Task: estimate the HSE06+D3 result for Bi3Ga2RhO9 (P-3).
Answer: formation energy from the elements -1.33 eV/atom

Task: estimate the HSEsol result for La3Cu3Bi4 (I-43d).
Answer: formation energy from the elements -0.85 eV/atom

Q: What does HSEsol give for SrCu15ZnGa15Te32 (P1)?
A: The formation energy from the elements is -0.43 eV/atom.

Q: What does r2SCANh give for Cs8Sn7PoI8O48 (P312)?
A: The formation energy from the elements is -1.08 eV/atom.

Task: estimate the r²SCAN result for Sr7Si21N32 (Pm).
Answer: formation energy from the elements -1.34 eV/atom

Q: What does r²SCAN give for ZrAu4Al2 (I4/mmm)?
A: The formation energy from the elements is -0.44 eV/atom.

Q: What does r2SCAN+rVV10 give for CdAl4As2S4 (C222)?
A: The formation energy from the elements is -0.90 eV/atom.

Q: What does r²SCAN give for Hf2ReIr (P4/mmm)?
A: The formation energy from the elements is -0.79 eV/atom.

Q: What does r²SCAN give for chalcopyrite GaAs0.5P0.5?
A: The formation energy from the elements is -0.48 eV/atom.

Task: estimate the GGA-PBEsol result for BeAl2C2 (I-42d).
Answer: formation energy from the elements -0.15 eV/atom

Q: What does GGA-PBEsol give for Zr4Ti3Ge2C6 (P63/mmc)?
A: The formation energy from the elements is -0.79 eV/atom.

Q: What does r²SCAN give for Li8Ti12B32F (P-6m2)?
A: The formation energy from the elements is -0.92 eV/atom.

Q: What does r2SCAN+U give for FeAsO3 (C2/m)?
A: The formation energy from the elements is -1.46 eV/atom.

Task: estimate the r²SCAN result for Bi15CuTi15MoO56 (C2).
Answer: formation energy from the elements -2.37 eV/atom

Task: estimate the r²SCAN result for Hg3Zn3Se4S2 (I-42d).
Answer: formation energy from the elements -0.56 eV/atom

Task: estimate the r2SCAN+rVV10 result for AlV2O6F·2H2O (C2/m).
Answer: formation energy from the elements -2.18 eV/atom